Computed values

Calculations on AgCuGa2STe3 (Cm, monoclinic) with DFT-HSE06 yield a formation energy per atom of -0.43 eV atom⁻¹.
With r²SCAN+D3(BJ), we obtain for In2AlGa3N6 (P1) (remark: doubtful: it includes the strain energy of another functional's geometry) a formation energy per atom of -0.64 eV atom⁻¹.
With DFT-PBEsol, we obtain for C4TaWZr2 (P2/m, monoclinic) a formation energy per atom of -0.68 eV atom⁻¹.
With BEEF-vdW, we obtain for BeMgTe4Zn2 (P-42m, tetragonal) a formation energy per atom of -0.51 eV atom⁻¹.
With DFT (LDA), we obtain for CsKO4Os (I-4, tetragonal) (remark: doubtful: it includes the strain energy of another functional's geometry) a formation energy per atom of -1.54 eV atom⁻¹.
With DFT-PBEsol, we obtain for Mg2Pb4SSe4Te (C2/m, monoclinic) a formation energy per atom of -0.70 eV atom⁻¹.
With MACE-MPA-0 (machine-learned potential), we obtain for AlGaPtRu (F-43m, cubic) a formation energy per atom of -0.67 eV atom⁻¹.
With DFT-r2SCAN, we obtain for BiAsO4 (I41/a) a formation energy per atom of -1.43 eV atom⁻¹. Experimentally, BiAsO4 (phase not stated) has a formation enthalpy of -795.21 kJ/mol (298.15 K).
With DFT-r2SCAN, we obtain for Cs2F5K2Rb (C2/m, monoclinic) a formation energy per atom of -2.87 eV atom⁻¹.
Calculations on GaSbSe2Te (Cm, monoclinic) with HSE06+D3(BJ) (remark: doubtful: it relaxed to a cell whose proportions differ from the given one's by over 8%) yield a formation energy per atom of -0.32 eV atom⁻¹.
With DFT-r2SCAN, we obtain for B2NP (P-4m2, tetragonal) a formation energy per atom of -0.36 eV atom⁻¹.
Calculations on A15 V3Pd (Pm-3n) with PET-OMAD-S (machine-learned potential) yield a formation energy per atom of -0.17 eV atom⁻¹.
With DFT-PBEsol, we obtain for Cd3Mg3S2Se4 (P-3m1, trigonal) a formation energy per atom of -0.89 eV atom⁻¹.
With DFT-r2SCAN, we obtain for HgI3Li (C2/m, monoclinic) (remark: doubtful: it includes the strain energy of another functional's geometry) a formation energy per atom of -0.91 eV atom⁻¹.
With rMS-RPBEl, we obtain for Bi2MnO6 (P-31m, trigonal) (remark: not the ground state) a formation energy per atom of -0.81 eV atom⁻¹.
Calculations on Ga3P2Sb (Cm, monoclinic) with DFT-r2SCAN yield a formation energy per atom of -0.36 eV atom⁻¹.